DFT results

HSE06 on r2SCAN geometries predicts that an O atom (neighbours Zn at 1.87 Å (which has 4 O), In at 2.03 Å (4 O), In at 2.05 Å (5 O); 2.51 Å from the defect) at an O vacancy holding one H (charge +1; as H on metal; the missing O was bonded to 3 In; nearest metals In at 2.2 Å, In at 2.2 Å, In at 3.0 Å, Zn at 3.2 Å and In at 3.7 Å) in a-InGaZnO4 at a low density of 4.75 g/cm³ (remark: such values missed their lab check; a learned potential made the glass) has a C_Q(¹⁷O) of 5.77 MHz and a ηQ of 0.51.
r2SCAN with semicore states predicts that an O atom (bonded to 3 In and 1 Ga at 1.97 to 2.33 Å) in non-crystalline In–Ga–Zn oxide with [In]:[Ga]:[Zn] = 2:2:1 (pristine, quenched model 6) (remark: such values missed their lab check; a learned potential made the glass) has a C_Q(¹⁷O) of -2.33 MHz.
DFT (r2SCAN) gives an O atom (bonded to 1 In, 2 Ga and 1 Zn; 2.76 Å from the defect) at an O vacancy (charge +2; the missing O was bonded to 1 Ga and 2 Zn; nearest metals Zn at 2.4 Å, Zn at 2.5 Å, Ga at 2.7 Å, In at 2.9 Å and Ga at 3.4 Å) in non-crystalline In–Ga–Zn oxide with [In]:[Ga]:[Zn] = 5:1:3 (remark: such values missed their lab check; a learned potential made the glass; the sign means little, as η is near 1) a C_Q(¹⁷O) of 3.34 MHz and a ηQ of 0.97.
LAK on r2SCAN geometries predicts that an O atom (bonded to 3 In and 1 Zn; 3.63 Å from the defect) at interstitial H (charge +1; as a hydroxyl; nearest metals Zn at 2.5 Å, In at 2.5 Å, Ga at 2.6 Å, Zn at 2.7 Å and Zn at 3.0 Å) in amorphous In-Ga-Zn oxide (In:Ga:Zn = 5:1:6) (remark: such values missed their lab check; a learned potential made the glass; includes a lasting rearrangement of the glass) has a C_Q(¹⁷O) of -0.81 MHz.
DFT (r2SCAN) predicts that an O atom (bonded to 3 In and 1 Zn at 2.03 to 2.32 Å) in amorphous In-Ga-Zn oxide (In:Ga:Zn = 2:1:2) (defect-free, quenched sample 1) (remark: such values missed their lab check; a learned potential made the glass; the sign means little, as η is near 1) has a C_Q(¹⁷O) of -1.84 MHz and a ηQ of 0.97.
LAK on r2SCAN geometries predicts that an O atom (bonded to 1 In, 1 Ga and 1 Zn at 1.88 to 2.06 Å) in non-crystalline In–Ga–Zn oxide with [In]:[Ga]:[Zn] = 2:1:1 (pristine, quenched model 2) (remark: such values missed their lab check; a learned potential made the glass) has a C_Q(¹⁷O) of 3.44 MHz.
LAK on r2SCAN geometries predicts that an O atom (bonded to 2 In and 2 Zn; 2.85 Å from the defect) at interstitial H (charge +1; as a hydroxyl; nearest metals In at 2.3 Å, Zn at 2.5 Å, In at 2.6 Å, Zn at 3.0 Å and In at 3.1 Å) in non-crystalline In–Ga–Zn oxide with [In]:[Ga]:[Zn] = 2:1:3 (remark: such values missed their lab check; a learned potential made the glass) has a C_Q(¹⁷O) of -2.23 MHz.
LAK on r2SCAN geometries predicts that an O atom (bonded to 3 Ga at 1.91 to 1.93 Å) in a-In-Ga-O (cation ratio In:Ga = 1:2) (pristine, quenched model 2) (remark: such values missed their lab check; a learned potential made the glass) has a C_Q(¹⁷O) of 5.45 MHz.
LAK on r2SCAN geometries predicts that an O atom (bonded to 1 In and 2 Zn at 1.92 to 2.05 Å) in non-crystalline In–Ga–Zn oxide with [In]:[Ga]:[Zn] = 3:1:2 (pristine, quenched model 1) (remark: such values missed their lab check; a learned potential made the glass) has a C_Q(¹⁷O) of 4.18 MHz.
HSE06 on r2SCAN geometries gives an O atom (bonded to 1 In, 2 Ga and 1 Zn; to 1 In and 2 Ga without the defect; 3.91 Å from the defect) at interstitial H (charge +1; as a hydroxyl; nearest metals Zn at 2.5 Å, Zn at 2.7 Å, Zn at 2.8 Å, In at 2.9 Å and Ga at 3.6 Å) in amorphous In-Ga-Zn oxide (In:Ga:Zn = 4:2:3) (remark: such values missed their lab check; a learned potential made the glass) a C_Q(¹⁷O) of -4.84 MHz.
LAK on r2SCAN geometries predicts that an O atom (bonded to 3 In and 1 Ga; 3.97 Å from the defect) at interstitial H (charge -1; as a hydroxyl; nearest metals In at 2.4 Å, In at 2.5 Å, In at 2.6 Å, Ga at 2.8 Å and In at 3.1 Å) in a-In-Ga-O (cation ratio In:Ga = 2:1) (remark: such values missed their lab check; a learned potential made the glass; the structure isn't a minimum in HSE06; it may ionize in a larger cell; metals trap two of the electrons, and in HSE06 such forms are almost never as stable as charge +1) has a C_Q(¹⁷O) of -1.85 MHz.
DFT (r2SCAN) predicts that an O atom (bonded to 3 In and 1 Ga at 1.98 to 2.45 Å) in non-crystalline In–Ga–Zn oxide with [In]:[Ga]:[Zn] = 3:1:1 (pristine, quenched model 2) (remark: such values missed their lab check; a learned potential made the glass) has a C_Q(¹⁷O) of -1.49 MHz and a ηQ of 0.89.
LAK on r2SCAN geometries predicts that an O atom (neighbours Ga at 1.88 Å (which has 4 O), Ga at 1.98 Å (4 O), Ga at 2.05 Å (5 O), Zn at 2.15 Å (4 O); 3.74 Å from the defect) at an O vacancy holding one H (charge -1; as H on metal; the missing O was bonded to 3 Ga; nearest metals Ga at 1.3 Å, Ga at 2.0 Å, Ga at 2.4 Å, Ga at 3.0 Å and Ga at 3.5 Å) in a-Ga-Zn-O (cation ratio Ga:Zn = 5:1) (remark: such values missed their lab check; a learned potential made the glass; metals trap two of the electrons, and in HSE06 such forms are almost never as stable as charge +1) has a C_Q(¹⁷O) of 2.12 MHz and a ηQ of 0.63.
LAK on r2SCAN geometries gives an O atom (bonded to 3 In and 1 Ga; 3.25 Å from the defect) at an O vacancy holding one H (charge +1; as H on metal; the missing O was bonded to 4 In; nearest metals In at 2.1 Å, In at 2.2 Å, In at 2.3 Å, In at 3.0 Å and Ga at 3.3 Å) in a-In-Ga-O (cation ratio In:Ga = 3:1) (remark: such values missed their lab check; a learned potential made the glass) a C_Q(¹⁷O) of 1.79 MHz.
LAK on r2SCAN geometries gives an O atom (bonded to 2 Ga and 1 Zn; 3.53 Å from the defect) at an O vacancy (charge +2; the missing O was bonded to 1 In and 2 Ga; nearest metals In at 2.2 Å, Ga at 3.0 Å, Ga at 3.0 Å, Zn at 3.1 Å and Ga at 3.4 Å) in non-crystalline In–Ga–Zn oxide with [In]:[Ga]:[Zn] = 1:1:2 (remark: such values missed their lab check; a learned potential made the glass) a C_Q(¹⁷O) of 4.34 MHz.
r2SCAN with semicore states predicts that an O atom (bonded to 2 In and 2 Zn at 1.96 to 2.26 Å) in a-In-Zn-O (cation ratio In:Zn = 1:2) (pristine, quenched model 2) (remark: such values missed their lab check; a learned potential made the glass) has a C_Q(¹⁷O) of -3.07 MHz.
DFT (r2SCAN) gives an O atom (bonded to 2 Ga and 1 Zn at 1.84 to 1.97 Å) in non-crystalline In–Ga–Zn oxide with [In]:[Ga]:[Zn] = 1:2:1 (pristine, quenched model 2) (remark: such values missed their lab check; a learned potential made the glass; the sign means little, as η is near 1) a C_Q(¹⁷O) of 5.49 MHz and a ηQ of 0.90.
HSE06 on r2SCAN geometries gives an O atom (bonded to 1 In, 2 Ga and 1 Zn; 3.56 Å from the defect) at an O vacancy holding two H (charge +2; as one H on metal and a hydroxyl; the missing O was bonded to 1 In and 3 Zn; nearest metals Zn at 1.9 Å, Zn at 2.0 Å, Zn at 2.4 Å, In at 2.6 Å and Ga at 3.1 Å) in non-crystalline In–Ga–Zn oxide with [In]:[Ga]:[Zn] = 1:1:4 (remark: such values missed their lab check; a learned potential made the glass) a C_Q(¹⁷O) of -2.25 MHz.
LAK on r2SCAN geometries gives an O atom (bonded to 1 In and 2 Ga; 2.66 Å from the defect) at interstitial H (charge -1; as H on metal; nearest metals Ga at 1.6 Å, Ga at 1.7 Å, Ga at 2.9 Å, Ga at 3.1 Å and Ga at 3.2 Å) in non-crystalline In–Ga–Zn oxide with [In]:[Ga]:[Zn] = 1:4:1 (remark: such values missed their lab check; a learned potential made the glass; usually not the lowest form at this charge) a C_Q(¹⁷O) of 5.02 MHz.
DFT (r2SCAN) gives an O atom (bonded to 1 In, 1 Ga and 2 Zn at 1.94 to 2.17 Å) in non-crystalline In–Ga–Zn oxide with [In]:[Ga]:[Zn] = 3:2:1 (pristine, quenched model 1) (remark: such values missed their lab check; a learned potential made the glass; the sign means little, as η is near 1) a C_Q(¹⁷O) of 3.50 MHz and a ηQ of 0.97.
LAK on r2SCAN geometries gives an O atom (bonded to 1 In, 1 Ga and 2 Zn; to 1 In, 1 Ga and 1 Zn without the defect; 3.45 Å from the defect) at interstitial H (charge +1; as a hydroxyl; nearest metals Zn at 2.5 Å, Zn at 2.5 Å, Zn at 2.5 Å, In at 2.6 Å and Zn at 3.1 Å) in non-crystalline In–Ga–Zn oxide with [In]:[Ga]:[Zn] = 1:3:6 (remark: such values missed their lab check; a learned potential made the glass) a C_Q(¹⁷O) of 3.66 MHz.
DFT (r2SCAN) predicts that an O atom (of a hydroxyl; neighbours In at 2.29 Å (which has 6 O), In at 2.34 Å (6 O), In at 2.43 Å (6 O); H at 0.974 Å; 0.97 Å from the defect) at interstitial H (charge +1; as a hydroxyl; nearest metals In at 2.6 Å, In at 2.7 Å, In at 2.7 Å, Ga at 2.9 Å and In at 3.0 Å) in amorphous In-Ga-Zn oxide (In:Ga:Zn = 10:1:1) (remark: such values missed their lab check; a learned potential made the glass) has a C_Q(¹⁷O) of -6.18 MHz and a ηQ of 0.74.
DFT (r2SCAN) predicts that an O atom (bonded to 1 In and 3 Zn; 3.85 Å from the defect) at interstitial H (charge -1; as a hydroxyl; nearest metals Zn at 2.2 Å, Zn at 2.3 Å, In at 2.5 Å, In at 2.6 Å and In at 2.6 Å) in a-In-Zn-O (cation ratio In:Zn = 1:3) (remark: such values missed their lab check; a learned potential made the glass; it may ionize in a larger cell; metals trap two of the electrons, and in HSE06 such forms are almost never as stable as charge +1; includes a lasting rearrangement of the glass) has a C_Q(¹⁷O) of 2.08 MHz and a ηQ of 0.73.
HSE06 on r2SCAN geometries gives an O atom (bonded to 2 In and 1 Ga; 4.00 Å from the defect) at an O vacancy holding one H (charge +1; as H on metal; the missing O was bonded to 4 In; nearest metals In at 2.0 Å, In at 2.1 Å, In at 2.2 Å, In at 2.8 Å and In at 3.7 Å) in non-crystalline In–Ga–Zn oxide with [In]:[Ga]:[Zn] = 4:1:1 (remark: such values missed their lab check; a learned potential made the glass) a C_Q(¹⁷O) of 5.51 MHz.